DFT results

Al4 N3 P1 (space group P-43m, No. 215)
functional: HSE06 hybrid DFT
remark: doubtful: it includes the strain energy of another functional's geometry
mixing energy relative to AlP and AlN in the F-43m structure: 299.4 meV/atom